Simulation summary

| compound | symmetry | theory | remark | incompressibility [GPa] |
|---|---|---|---|---|
| Au3 Rb1 Te2 | P-3m1 | WC | doubtful: it relaxed to a cell whose proportions differ from the given one's by over 8% | 20 |
| Sc2HfGaC | P4/mmm | PET-OMAD-S (machine-learned potential) | - | 112 |
| Gd3CoSn | Pm-3m | PET-OMat-S (machine-learned potential) | - | 57 |
| Mg5 Sr1 | P6/mmm | GGA-PBEsol | - | 28 |
| Ba1 Hf1 O8 V2 | P-3m1 | PET-MAD-S 1.6 (machine-learned potential) | - | 69 |
| SrMn2Cl6 | P-31m | HSE | - | 35 |
| Al2 Ga3 N2 P3 | R3m | SevenNet-l3i5 (machine-learned potential) | - | 86 |
| Ag1 Hg1 Sr2 | Amm2 | HSE | - | 27 |